Calculated properties

[r2SCAN ΔSCF on r2SCAN+rVV10 geometries] hydroxylated α-cristobalite SiO2(101) (single silanols, 4.9 OH/nm²), Si atom (in H3O3Si; bonded to 2 H and O, and to O of the surface) of the adsorbed product of the step O-SiH3* + O3 → O-SiH2(OOOH)* (earlier: SiH3(NiPr2) binds at O-H and loses NiPr2 as HNiPr2), at a coverage of 0.61/nm² (remark: its lab check passed, but had no case like this; the product may have lower forms): core-level Si 2p3/2 binding energy (from the vacuum level of the adsorbate-free surface, calibrated to one measured line) = 107.82 eV, core-level Si 2p3/2 binding-energy shift (relative to the substrate's own line) = -0.82 eV, initial-state part of the Si 2p3/2 shift (relative to the substrate's own line) = -0.85 eV, final-state (screening) part of the Si 2p3/2 shift (relative to the substrate's own line) = 0.03 eV
[r2SCAN ΔSCF on r2SCAN+rVV10 geometries] Si(100)-(2×1), with one OH and one H on each dimer, and every OH on the same side of the row, surface Si atom (bonded to O and 2 Si, and to O of the adsorbate; 1.4 Å below the adsorbate-free surface's top heavy atom) beside reacted acetic acid (inserted into a surface Si-Si bond), coverage 0.85 per nm² (remark: other products may be lower): core-level Si 2p3/2 binding energy (from the vacuum level of the adsorbate-free surface, calibrated to one measured line) = 105.26 eV, core-level Si 2p3/2 binding-energy shift (relative to the substrate's own line) = 1.69 eV, initial-state part of the Si 2p3/2 shift (relative to the substrate's own line) = 0.94 eV, final-state (screening) part of the Si 2p3/2 shift (relative to the substrate's own line) = 0.75 eV
[r2SCAN ΔSCF on r2SCAN+rVV10 geometries] adsorbate-free β-Si3N4(0001), surface Si atom (bonded to 3 N, and to N of the adsorbate; 0.3 Å below the adsorbate-free surface's top heavy atom) beside intact adsorbed aniline, at a coverage of 0.67/nm² (remark: its lab check passed, but had no case like this; the surface is metastable, as it has a lower form): core-level Si 2p3/2 binding energy (from the vacuum level of the adsorbate-free surface, calibrated to one measured line) = 106.93 eV, core-level Si 2p3/2 binding-energy shift (relative to the substrate's own line) = 0.12 eV, initial-state part of the Si 2p3/2 shift (relative to the substrate's own line) = 0.09 eV, final-state (screening) part of the Si 2p3/2 shift (relative to the substrate's own line) = 0.03 eV
[r2SCAN ΔSCF on r2SCAN+rVV10 geometries] pristine CoSi2(111) terminated by a complete Si–Co–Si triple layer, surface Si atom (bonded to 3 Co and 3 Si, and to C of the adsorbate; level with the adsorbate-free surface's top heavy atom) beside reacted AlMe2(OiPr) (split into C4H10AlO (on Co and Si) and CH3 (on Si)), at a coverage of 0.91/nm² (remark: its lab check passed, but had no case like this; other products may be lower): core-level Si 2p3/2 binding energy (from the Fermi level, calibrated to one measured line) = 99.00 eV, core-level Si 2p3/2 binding-energy shift (relative to the substrate's own line) = -0.39 eV, initial-state part of the Si 2p3/2 shift (relative to the substrate's own line) = -0.40 eV, final-state (screening) part of the Si 2p3/2 shift (relative to the substrate's own line) = 0.01 eV